Calculated properties

According to SevenNet-l3i5 (machine-learned potential), Ga2PtRhTi2 in P-6m2 ((0001) plane strained biaxially by +2.4%, remaining dimensions unchanged) (remark: without LO-TO splitting) has a highest zone-center phonon frequency of 205 cm⁻¹.